DFT results

Crystal & System & Functional & Remark & Result \\
\hline
decomposition of adsorbed CCHCHCH(C)O to adsorbed CHCHC and adsorbed CCHO on the Ir(211) surface & - & rev-vdW-DF2 & not checked against measurements & reaction energy for separately adsorbed reactants and products -0.66 eV \\
CCHCHCHCCC(ads) → CCHCHCHC(ads) + C2(ads) on mixed-terminated (Al/Co) CoAl(110) & - & optB88-vdW//rev-vdW-DF2 & not checked against measurements; the program warned about an electronic state & reaction energy for separately adsorbed reactants and products -0.75 eV \\
the reaction HCO* → CO* + H* on Mo(321) & - & r2SCAN+rVV10//rev-vdW-DF2 & not checked against measurements & reaction energy for separately adsorbed reactants and products -0.46 eV \\
surface reaction Ta(CH3)Cl(a) → Ta(CH3)(a) + Cl(a) on the N termination of ε-TaN(10-11) & - & r2SCAN+rVV10//rev-vdW-DF2 & this method puts whole depositions too far uphill & reaction energy for separately adsorbed reactants and products 0.07 eV \\
Ru(0001) clean surface & reaction C5H5* → C5H4* + H* (ligand's decomposition on a metal; following CpH → C5H5* + H), lateral cell area of 1.01 nm² & r2SCAN+rVV10 & not checked against measurements & reaction energy ΔE 0.32 eV \\
(101) surface of α-cristobalite SiO2 at a coverage of 4.9 OCH3 nm⁻² & reaction aniline → NHPh* + H* (by N-H scission, opening one of the surface's Si-O bonds), slab cell with a surface area of 1.63 nm² & HSE06-D3(BJ)//r2SCAN+rVV10 & not checked against measurements & reaction energy to the adsorbed products, relative to the separated reactants 0.85 eV \\
surface reaction TiCl4(ads) + AlCl2(ads) → AlCl3(ads) + TiCl3(ads) on Al-terminated Al3Ti(110) & - & RPBE//rev-vdW-DF2 & this method puts whole depositions too far uphill & reaction energy for separately adsorbed reactants and products 0.10 eV \\
SiI2CH3* → CH3* + SiI2* over the Si-terminated (011) facet of PtSi (b < a < c) & - & RPBE//rev-vdW-DF2 & not checked against measurements & reaction energy for separately adsorbed reactants and products -0.11 eV \\
SiH3I* → SiH3* + I* on Si-terminated TiSi(210) (b < c < a) & - & r2SCAN+rVV10//rev-vdW-DF2 & not checked against measurements & reaction energy for separately adsorbed reactants and products -0.10 eV \\
formation of dmap* and SiH2* from SiH2OCH(CH2N(CH3)2)(CH3)* on the (111) surface of nickel & dmap: 1-dimethylamino-2-propoxide & rev-vdW-DF2 & not checked against measurements & reaction energy for separately adsorbed reactants and products 0.14 eV \\
otherwise hydrogen-covered silicon (001)-(2×1) surface & reaction Si2H5* → SiH* + SiH4(g) (elimination from an adsorbed fragment; the group's SiH3 leaves with one of its own H atoms) at the two atoms of one dimer (Ge-Si2H5 and Ge-H), lateral cell area of 2.36 nm² & r2SCAN+rVV10 & not checked against measurements & ΔE to the non-interacting products (reaction energy) 2.02 eV; reaction energy with products still adsorbed 1.90 eV; ΔE_des of the gaseous product 0.13 eV \\
amorphous Si3N4 with 4.3 NH2 and 4.3 NH per nm² & reaction N-H* + MoCl5 → N-MoCl4* + HCl at a full inhibitor layer of benzotriazole (bound by benzotriazole + NH2* → C6H4N3* + NH3; 3.4 per nm²), 1.16 nm² cell & optB88-vdW//r2SCAN+rVV10 & not checked against measurements; its edge-sharing tetrahedra may be unusually reactive; one patch of a glass that a learned potential made; other bonds change too; the by-product is still bonded; the slab has a lower form & energy of the intermediate complex still containing the by-product with respect to the isolated reactants 0.26 eV \\
decomposition of adsorbed Al(CH3)2Cl to adsorbed Al(CH3)Cl and adsorbed CH3 on the Rh(111) surface & - & RPBE//rev-vdW-DF2 & this method puts whole depositions too far uphill & reaction energy for separately adsorbed reactants and products -0.25 eV \\
reaction SiOC(CH3)(CHC(CH3)(O))* → acac* + Si* on Si-terminated CoSi2(111) & acac: acetylacetonate & r2SCAN+rVV10//rev-vdW-DF2 & not checked against measurements & reaction energy for separately adsorbed reactants and products 0.35 eV \\
fluorinated α-Al2O3(0001), θ(F) = 15.3 nm⁻² & ligand transfer F* + Ga(CH3)3 → CH3* + GaF(CH3)2, which hands CH3 to a top Al atom (originally bonded to 3 O and 3 F), A = 1.37 nm² per surface cell & RPBE//r2SCAN+rVV10 & not checked against measurements; other bonds change too & energy of reaction between the separated reactants and the separated products 1.68 eV; energy change from the separated reactants to the products as adsorbed, desorption not included 1.39 eV; energy change on desorption of the gaseous product 0.29 eV \\
SiFCH3(ads) → CH3(ads) + SiF(ads) on mixed-terminated (Co/Si) CoSi(100) & - & optB88-vdW//rev-vdW-DF2 & not checked against measurements & reaction energy for separately adsorbed reactants and products 0.51 eV \\